DFT results

Rh3In (I4/mmm), on the lattice of Pd3In by rev-vdW-DF2 => DOS within ~0.2 eV of E_F 1.183 states/eV per atom, average electron speed at the Fermi level 1.688 10⁵ m/s
SiGeO4 (C2/c) by mBEEF => calculated energy band gap 5.04 eV
Zn4SSe2Te (I-4) by DFT-PBEsol => hole conductivity effective mass (directional harmonic mean) 0.248 m_0, G_H 28.53 GPa, E_VRH 74.44 GPa, C11 87.68 GPa, C12 51.51 GPa, C13 51.56 GPa
FrPdSe2 (Cmcm) by hybrid DFT (HSE06) => formation energy -0.60 eV/atom
CsK3H4 (I4/mmm) by DFT-PBEsol => hole conductivity effective mass (directional harmonic mean) 0.808 m_0, G_H 9.55 GPa, E_VRH 23.06 GPa, C11 28.84 GPa, C12 4.77 GPa
Hg4SSeTe2 (R3m) by hybrid DFT (HSE06) => formation energy -0.25 eV/atom
L21 NbRu2Ga by r²SCAN+SOC => DOS within ~0.4 eV of E_F 0.091 states/eV per atom
lanthanum niobate (C2/m) by DFT (r2SCAN) => softest optical mode frequency at q = 0 (negative if unstable) -136.0 cm-1, average high-frequency dielectric constant 4.131, directionally averaged long-wavelength refractive index 2.033 [experimental value: LaNbO4 (C2/c): refractive index 2.105 (at 589 nm, middle principal value)]
ZrRu2Sn (Fm-3m), -0.5% biaxial strain in the (001) plane by hybrid DFT (HSE06) => softest optical mode frequency at q = 0 (negative if unstable) 190.8 cm-1
Hf3Co2In3 (P-62m) by MACE-MPA-0 (machine-learned potential) => formation energy -0.31 eV/atom
PbBiVO5 (P-1) by DFT (r2SCAN) => softest optical mode frequency at q = 0 (negative if unstable) 42.38 cm-1, average high-frequency dielectric constant 4.848, directionally averaged long-wavelength refractive index 2.202
AlB7P8 (P3m1) by WC (remark: doubtful: it includes the strain energy of another functional's geometry) => mixing energy relative to BP and AlP in the P63mc structure 143.9 meV atom⁻¹
In2Ga4As3NSb2 (P1) by DFT-PBEsol (remark: doubtful: it relaxed to a cell whose proportions differ from the given one's by over 8%) => mean atomic volume 23.8 Å³/atom
TeSe2 (C2) by PBEsol on HSE06 bands + SOC => spherically averaged electron mobility μ_n (300 K) 600.0 cm2/V·s, average electron mobility in the strained plane at 300 K 738.9 cm2/V·s, electron mobility perpendicular to the strained plane at 300 K 322.3 cm2/V·s, isotropically averaged hole mobility (T = 300 K) 123.0 cm2/V·s, average μ_h in the strain plane at 300 K 153.7 cm2/V·s, component of the hole mobility tensor normal to the strained plane at 300 K 61.74 cm2/V·s
ThTlInF6 (P-6) by SevenNet-l3i5 (machine-learned potential) => highest Γ-point phonon frequency of the simulation cell 438.7 cm-1
LaTiP2 (R-3m) by DFT (r2SCAN) => mean atomic volume 20.7 Å³/atom
K2NaYI6 (R3) by DFT-PBEsol => formation energy -1.59 eV/atom
Na2AgCl3 (Immm), +1% biaxial strain in the (001) plane by hybrid DFT (HSE06) => lattice parameter along the a axis 4.041 Å, b 5.686 Å, c lattice constant 11.81 Å, density 3.184 g/cc, average nearest-neighbor distance 2.810 Å, shortest Cl–neighbor distance in the first coordination shell 2.810 Å
Ta2Ru6Al3Zn (I4mm) by DFT-PBEsol => aggregate shear-wave velocity V_S 3.253 km/s, θ_D from the mean sound velocity 447.9 K
YAuInGa4 (P4/mmm) by HSE03+SOC (remark: doubtful: differences from other cells or methods may come from unequal k-meshes, smearings or other settings) => DOS within ~0.2 eV of E_F 0.329 states/eV per atom
CuAgHgSiTe4 (I-4) by revTPSS (remark: doubtful: it includes the strain energy of another functional's geometry) => formation energy -0.02 eV/atom
Ga2Al2B3P7 (I-4m2) by DFT (r2SCAN) => softest optical mode frequency at q = 0 (negative if unstable) 80.80 cm-1, average lattice thermal conductivity at 300 K 46.66 W m-1 K-1, phonon thermal conductivity perpendicular to the c-axis at 300 K 57.55 W m-1 K-1, Tr(κ_L)/3 at 300 K with zero isotopic mass variance 48.92 W m-1 K-1
PdAl2 (Fm-3m) by hybrid DFT (HSE06) => DOS within ~0.4 eV of E_F 0.356 states/eV per atom
CaZrGeO5 (C2/c) by DFT-PBEsol => softest optical mode frequency at q = 0 (negative if unstable) -41.17 cm-1, average high-frequency dielectric constant 3.948, directionally averaged long-wavelength refractive index 1.987